Simulation summary

[SG4] NiGaGe [#129] (remark: without LO-TO splitting): top optical phonon = 268 cm-1
[DFT-PBEsol] TaRh2B4 [Immm], +1.5% uniaxial strain along [001], other dimensions held (remark: without LO-TO splitting): top optical phonon = 722 cm-1
[DFT (r2SCAN)] Ti2N2O [C2/m], on the lattice of Hf2N2O (remark: without LO-TO splitting): top optical phonon = 712 cm-1
[DFT-PBEsol] Rb2SnMg2Te4 [#12] (remark: without LO-TO splitting): top optical phonon = 288 cm-1
[DFT (r2SCAN)] ZrZnAl2 [#123] (remark: without LO-TO splitting): top optical phonon = 334 cm-1
[DFT-PBEsol] Hf2SnSb3 [#115], +2.25% biaxial strain in the (100) plane (remark: without LO-TO splitting): top optical phonon = 200 cm-1
[PET-OMat-S (machine-learned potential)] Mn2AlSi [#123] (remark: without LO-TO splitting): top optical phonon = 347 cm-1
[PET-MAD-S 1.6 (machine-learned potential)] SrNiBr6 [R-3m] (remark: without LO-TO splitting): top optical phonon = 274 cm-1
[DFT-PBEsol] In4N2PBi [#156] (remark: without LO-TO splitting): top optical phonon = 566 cm-1
[DFT-PBEsol] MgHgPb2As3P [#1] (remark: without LO-TO splitting): top optical phonon = 334 cm-1
[DFT (r2SCAN)] RuPSe [#14] (remark: without LO-TO splitting): top optical phonon = 382 cm-1
[PET-OMat-S (machine-learned potential)] YAu3P [#99] (remark: without LO-TO splitting): top optical phonon = 280 cm-1
[HISS] KMgCuS2 [#13] (remark: without LO-TO splitting): top optical phonon = 417 cm-1
[vdW-DF-cx] AlZn3 [#166] (remark: doubtful: the cells may differ in a second way, such as a distortion that only some of them made, so their differences needn't come from the stated change; without LO-TO splitting): top optical phonon = 254 cm-1
[DFT-PBEsol] scandium tantalate [#15], -3.6% biaxial strain in the (001) plane (remark: without LO-TO splitting): top optical phonon = 843 cm-1
[hybrid DFT (HSE06)] Rh2CuIn3 [#65] (remark: without LO-TO splitting): top optical phonon = 193 cm-1